Calculated properties

Crystal & Symmetry & Method & Average volume per atom [Å³ per atom] \\
\hline
Ag2B & P63/mmc, #194 & r2SCAN meta-GGA & 14.2 \\